First-principles data

According to harmonic transition-state theory on r2SCAN+rVV10//rev-vdW-DF2, splitting of chemisorbed HCO into adsorbed CH and an oxygen adatom on Si-terminated WSi2(112) with the tetragonal structure (remark: the same calculation in rev-vdW-DF2 missed its lab check on barriers; the surface itself rearranges) has a lg(k_rev/s⁻¹) at 300 °C, site-normalised, unit coverages of -8.8.
At the HISS level, one added water molecule (whole or as two hydroxyls) in amorphous In-Zn oxide (In:Zn = 1:5) (Fermi level at the conduction band minimum, against water vapour) (remark: a learned potential made the glass; not checked against measurements, and a related check on crystals missed; without dispersion) shows a standard deviation over sites beside voids of the formation energy (charge 0, as two hydroxyls) of 0.66 eV and a standard deviation over sites beside voids of the formation energy (charge 0, as a whole molecule) of 0.70 eV.
At the optB88-vdW//rev-vdW-DF2 level, SiH3N(CH3)2* dissociation to N(CH3)2* + SiH3* on Mo5Si3(110)-Si (remark: the same calculation in rev-vdW-DF2 missed its lab check; further bonds break past the saddle) shows an energy barrier for the surface reaction from the adsorbed initial state of 0.49 eV and an energy of the activated complex relative to the reactant in the gas phase of -0.92 eV.
At the DFT (PBEsol) level, Cd2 La1 Pd1 (#63) (r²SCAN geometry, a < c < b setting) shows a ballistic conductance per unit area across the (001) plane of 0.323 ×10¹⁵ S/m², a ballistic conductance per unit area across the (100) plane of 0.450 ×10¹⁵ S/m², a ballistic conductance per unit area across the (010) plane of 0.232 ×10¹⁵ S/m², a ballistic conductance per unit area across the (110) plane of 0.429 ×10¹⁵ S/m², a ballistic conductance per unit area across the (101) plane of 0.429 ×10¹⁵ S/m² and a ballistic conductance per unit area across the (011) plane of 0.302 ×10¹⁵ S/m².
At the transition-state theory on ωB97M-V//r2SCAN+rVV10 level, the reaction O-[C4H12NSi]* + HfCp(NMe2)3 → O-Hf(C5H5)(NMe2)2* + [C4H12NSi]NMe2 (HfCp(NMe2)3 = (cyclopentadienyl)tris(dimethylamido)hafnium) at a full inhibitor layer of bis(dimethylamino)dimethylsilane (bound by SiMe2(NMe2)2 + H* → SiC4H12N* + C2H7N; 2.1 per nm²) on amorphous SiO2 with 4.1 OH/nm² (10 Pa gas pressure, 1.45 nm² cell) (remark: not checked against measurements; an unconfirmed saddle; one patch of a glass that a learned potential made; the slab has a lower form; with estimated vibrations) shows a log10(k/s⁻¹) from the adsorbed state at 250 °C of -13.4.
At the harmonic transition-state theory on rev-vdW-DF2 level, the dissociation of adsorbed CH2OH into adsorbed HCHO and H on the Co/Si-terminated CoSi(100) surface (remark: this method missed its lab check on barriers) shows a log10(k1/s⁻¹), forward step, T = 200 °C of 8.5, a log10(k1/s⁻¹), forward step, T = 300 °C of 9.2, a log10(k1/s⁻¹), forward step, T = 400 °C of 9.8 and a lg(k_rev/s⁻¹) at 300 °C, site-normalised, unit coverages of 5.2.
According to DFT (PBEsol), an isolated Bi adatom on clean Ta-terminated θ-TaN(0001) (unreacted adsorbed state) (remark: the same calculation in r2SCAN+rVV10 missed its lab check) has a binding energy relative to the free atom (positive = bound) of 4.96 eV.
According to optB88-vdW//r2SCAN+rVV10, the reaction Hf(NMe2)4 → Hf(NMe2)3* + NMe2* (Hf(NMe2)4 = tetrakis(dimethylamido)hafnium) at a full inhibitor layer of benzaldehyde (bound by benzaldehyde → C7H5O* + ½ H2; 2.5 per nm²) on bare Ru(0001) (1.57 nm² cell) (remark: not checked against measurements; an unconfirmed saddle; the inhibitors move aside, over an unknown barrier) has a transition-state level, with the zero of energy at the separated reactants of 1.05 eV, a surface reaction barrier starting from the adsorbed state of 2.15 eV and an ETS(inhibited) − ETS(uninhibited), each at its best site of 3.62 eV.
According to r2SCAN-D4/SMD//B3LYP-D4 with no outer waters, the aqueous conversion of [Ru(C6H5O7)(H2O)3] (octahedral, doublet, ligand bound by 1 alcohol O and 2 carboxyl O, protonated at carboxyl O) to [Ru(C6H5O7)(H2O)4] (octahedral, doublet, ligand bound by 1 alcohol O and 1 carboxyl O, protonated at carboxyl O) (balanced by liquid water; ligand, in any protonation state: citrate) (remark: not checked against measurements) has a standard Gibbs energy difference (products − reactants) at 25 °C of 31.9 kJ/mol.
At the r2SCAN with semicore states level, the 48 Ga atoms in amorphous Ga-Zn oxide (Ga:Zn = 2:1) (defect-free, quenched sample 1) (remark: such values missed their lab check; a learned potential made the glass) shows a mean abs(C_Q) of Ga-71 over all sites of 16.4 MHz, an average magnitude of C_Q(⁷¹Ga) for the 37 Ga atoms bonded to 4 O of 16.8 MHz and an average magnitude of C_Q(⁷¹Ga) for the 11 Ga atoms bonded to 5 O of 15.2 MHz.
At the r2SCAN+rVV10 level, wurtzite AlN with 33.3% Ga on the cation sublattice (σ = 0, Al32Ga16N48 SQS (one configuration), lowest path found for P reversal of 48 f.u., no constraint on the path) (remark: not checked against measurements) shows an activation barrier for ferroelectric switching of 103.2 meV per formula unit.
At the HSE06 (partly with r2SCAN force constants) + T-matrix and Boltzmann transport level, Na_Zn in Ga1 In1 O4 Zn1 (#160) (ordered structure, charge state -1, phonon-carrier scattering neglected, directionally averaged) (remark: the same calculation in r2SCAN missed its lab check on dopants that give free carriers; the defect's scattering is probably a little low; the change in the bonds probably reaches beyond the atoms calculated; the real, disordered material conducts heat much less well) shows a n_defect for a 10% reduction in κL at 300 K of 1.3e+20 cm⁻³.
According to r2SCAN+rVV10, (0001)-oriented wurtzite AlN between shorted (110)-oriented tungsten electrodes (8 cation planes thick, bcc W strained to fit the film, abrupt single-domain model, polarized from bottom to top, with one N moved from the film's outermost layer into the electrode at the bottom interface, one per 42 Å², neutral cell, planes counted from the interface that the polarization points away from) (remark: not checked against measurements) has a local density of states at the Fermi energy in cation plane 1 of 0.019 per eV per cation, a local density of states at the Fermi energy in cation plane 2 of 0.0012 per eV per cation, a local density of states at the Fermi energy in cation plane 3 of 0.00012 per eV per cation, a local density of states at the Fermi energy in cation plane 4 of 1.6e-05 per eV per cation, a local density of states at the Fermi energy in cation plane 5 of 4.7e-05 per eV per cation and a local density of states at the Fermi energy in cation plane 6 of 0.00060 per eV per cation.
According to optB88-vdW//rev-vdW-DF2, tmm adsorbed on Mo/N-terminated β-Mo2N(001) (tmm: trimethylenemethane) (remark: the same calculation in rev-vdW-DF2 missed its lab check; the program warned about an electronic state) has a formation energy relative to CH4(g) and H2(g) of 1.85 eV.
At the r2SCAN+rVV10 level, one Na atom on free-standing monolayer 1H-MoS2 with one S vacancy in the upper face, at 4% biaxial tension (where it lands from above) shows a net Bader charge of Na of 0.89 e, a Hirshfeld magnetic moment of Na of 0.01 μB, a total magnetic moment of 1 μB and a shortest Na–Mo distance d_min of 3.29 Å.
According to ωB97M-V with measured sublimation enthalpies and rev-vdW-DF2's formation energy of the solid, the reaction NbF5(gas) + 13/4 SiH4(gas) ⟶ NbSi2(solid) + 5/4 SiF4(gas) + 13/2 H2(gas) (remark: this method missed its lab check) has a ΔHr at 298 K of -4.86 eV.
At the HSE06 hybrid DFT level, Te on Si's site in diamond cubic Si (Fd-3m) (charge +1, spin 1/2, about Td symmetry, nucleus: Si with 4 Si at 2.35 to 2.36 Å, 3.64 Å from the atom with the most spin, mean of 12 alike) (remark: probably depends on the cell's size; sensitive to the k-mesh; the isotropic part lacks core polarization) shows a ²⁹Si HFC Axx (principal value of smallest magnitude) of -5.22 MHz, a median-magnitude eigenvalue of A(²⁹Si) of -5.79 MHz and a ²⁹Si HF tensor principal value Aii (largest in magnitude) of -6.38 MHz.
At the ωB97M-V/SMD//B3LYP-D4 level, aqueous-phase Zr–O bond scission in the ZrO2 cluster model Zr(OH)3-OZr(OH)3 by HO2⁻ without O–O cleavage in the anion (pathway with the entering group first bound to the metal, at 1 M etchant with 3 more explicit waters) (remark: this method missed its lab check; no saddle was found, so a constrained structure stands in for it; includes the metal's uptake of water; the metal may hold too few waters; forms with a further bridge, which can be much lower, were left out) shows an electronic energy of transition state 1 (zirconium–oxygen bond formation) referenced to the infinitely separated reactants of -137.7 kJ/mol.
At the DFT (PBEsol) level, Zr_C in 3C-SiC (neutral, Zr relaxed off-center, resembling a vacancy-interstitial pair) (remark: from a small supercell, whose images affect the defect strongly) shows a length of each of the 3 shortest Zr–C contacts, counting neighbors of Zr and of its unrelaxed position of 2.36 Å, a spring constant for stretching between zirconium and each of the 3 closest carbon atoms adjacent to it or to its initial position of 6.0 eV/Å², a length of each of the 3 shortest Zr–Si contacts, counting neighbors of Zr and of its unrelaxed position of 2.37 Å, a spring constant for stretching between zirconium and each of the 3 closest silicon atoms adjacent to it or to its initial position of 14.7 eV/Å², a Zr–Si distance (4th nearest Si among the neighbors of Zr and of its original site) of 2.75 Å and a stretching constant k(Zr–Si) for the 4th nearest Si among atoms neighboring Zr or its starting site of 4.9 eV/Å².
At the r2SCAN meta-GGA level, an In atom (bonded to 6 O; 2.50 Å from the defect) at an O vacancy holding two H (charge +2; as one H on metal and a hydroxyl; the missing O was bonded to 3 In; nearest metals In at 1.8 Å, In at 2.5 Å, In at 2.7 Å, Zn at 3.3 Å and In at 3.5 Å) in amorphous multicomponent oxide with In, Ga and Zn cations in a mole ratio of 3:1:1 (remark: such values missed their lab check, which had only other elements; a learned potential made the glass) shows an indium-115 quadrupolar coupling C_Q of -297 MHz and an asymmetry ηQ of the quadrupole coupling tensor of 0.43.
At the PBE0-D3(BJ)/SMD//B3LYP-D4 level, Zr–O bond cleavage in Zr(OH)2F-OZr(OH)3 (a cluster model of ZrO2) by HF together with H3O⁺ in aqueous solution (route starting with metal binding of the new group, in 1 M pre-associated etchant with 3 extra explicit solvent waters) (remark: this method missed its lab check; the metal has fewer neighbors than in many solids, so may react far more easily than its film; the metal may hold too few waters; ωB97M-V's barriers on metals are below measured ones; forms with a further bridge, which can be much lower, were left out) shows a ΔG‡(25 °C, largest rise from reactants or any earlier minimum) of 51.6 kJ/mol and a log10 of the Eyring rate constant per bond (s⁻¹) at 25 °C and 1 M preassociated etchant of 3.7.
According to PBEsol + dilute-defect thermodynamics, TiSi2 (Fddd) (0.2 at.% excess Ti, with a the shortest axis and c the longest) (remark: the same calculation in r2SCAN missed its lab check on diffusion in compounds; a lower path may exist) has an effective activation energy for divacancy-mediated diffusion along the b axis at 300 °C (formation + migration) of 7.03 eV.
According to rev-vdW-DF2, CH2C* → CHC* + H* on Ir(111) precovered with 7.8 O/nm² (1.03 nm² of surface per periodic cell) has a stretched C-H bond length in the TS geometry (bond breaking) of 1.40 Å, a transition-state imaginary-mode wavenumber with immobile slab atoms, sign dropped of 664 1/cm, a net atomic Bader charges summed over the adsorbate in the transition state of -0.25 e and a ZPE correction to the forward barrier of -0.17 eV.
According to transition-state theory on rev-vdW-DF2//r2SCAN+rVV10, MoO2Cl2 adsorbed on a full inhibitor layer of 1,2-ethanedithiol (bound by ethanedithiol + OH* → C2H5S2* + H2O; 2.7 per nm²) on amorphous Al2O3 with 7.2 OH/nm² (10 Pa gas pressure, 1.11 nm² cell) (remark: not checked against measurements; one patch of a glass that a learned potential made; the slab has a lower form; with estimated vibrations) has a log10 of the equilibrium site occupancy (fraction of sites) by the intact molecule at 400 °C, neglecting reactions of -8.3.
According to HISS, B_i in monoclinic HfO2 (overall spin moment 0 μB when the defect charge is +3, 1 μB when it is +2, metastable arrangement when it is +3) (remark: one charge is never the lowest (negative U); the host also self-traps holes; such values missed their lab check) has a vertical emission energy for radiative capture of a hole by the defect in charge state +2 of 2.50 eV.
At the PBE0-D3(BJ) on r2SCAN+rVV10 geometries level, the reaction Al-N + H2 → Al-H + H-N of one molecule with one Al-N bond in a-AlN (one scissile bond of 1.79 Å chosen for a low-energy product, 4 N around the attacked Al, 3 Al around the leaving N at 107° and 136° to the scissile bond) (remark: not checked against measurements; a learned potential made the glass; the search is unsure in glasses with a metal) shows a pre-reaction complex (PRC) formation energy from the free gas molecule and the empty glass host of 1.01 eV.
At the r2SCAN on r2SCAN+rVV10 geometries level, a surface Si atom (bonded to 4 Ni and Si, and to Sn of the adsorbate; level with the adsorbate-free surface's top heavy atom) beside intact adsorbed SnCl4 on NiSi(010) (clean surface, Pnma indexing, b = shortest axis) (adsorbed at a surface density of 0.89 × 10¹⁴ per cm²) (remark: the thin slab distorts; the surface is metastable, as it has a lower form; partly dissociated, with a bond stretched by over 18%; at best metastable, as a reacted form is lower) shows a ground-state QTAIM charge of Si of 0.26 e and a net Bader charge of the core-ionized silicon atom, core-hole charge included of -0.51 e.
According to HSE06 hybrid DFT, Cl on N's site in BN (F-43m) has a nearest-neighbor Cl-B distance (charge state +2) of 1.86 Å, a Cl off-site displacement, q = +2 of 0.00 Å, a nearest-neighbor Cl-B distance (charge state +1) of 1.83 Å, a Cl off-site displacement, q = +1 of 0.01 Å, a nearest-neighbor Cl-B distance (charge state 0) of 1.82 Å and a Cl off-site displacement, q = 0 of 0.03 Å.
According to HSE06 on r2SCAN+rVV10 geometries, monoclinic P21/c HfO2 doped with 6.25% Ti on the cation sites (coherent with the (001) plane of the polar phase at -3% biaxial strain, in its own most stable orientation, one SQS supercell (Hf30Ti2O64)) (remark: not checked against measurements) has an offset of the highest occupied level from that of the polar Pca2_1 film, aligned at the anions of -0.10 eV and an anion-aligned conduction band edge, with the polar Pca21 film's conduction band edge as zero of -0.01 eV.
At the r2SCAN meta-GGA level, Ce_Ga in wurtzite GaN (#186) shows an unpaired electron count at charge +1 of 0.0, an unpaired electron count at charge 0 of 1 and a Ce site-projected magnetic moment inside the PAW augmentation sphere, defect charge 0 of 0.78 μB.
According to transition-state theory on rev-vdW-DF2//r2SCAN+rVV10, the reaction Mo(C6H6)2 → C12H11Mo* + H* (by C-H scission, on the surface's metal atoms) on TiN (100), bare (10 Pa gas pressure, 1.16 nm² cell) (remark: this method missed its lab check on sticking probabilities; a structure isn't fully relaxed) has a log10 of the backward rate constant (s⁻¹) at 250 °C of -12.2 and a log10 of the reactive sticking probability at 250 °C of -8.0.
According to r2SCAN + transition-state theory with r2SCAN vibrations, the silicon adatom on a (011)-oriented, Si-terminated surface of MnP-structure IrSi (bulk-truncated surface, most stable termination) (remark: this method missed its lab check on pure metals' adatoms; the perfect crystal would probably distort at 0 K; the crystal distorts easily, so it may depend on the cell) has a log10 D of the defect itself, not weighted by its concentration, in cm²/s at 300 °C across [100] of -7.1.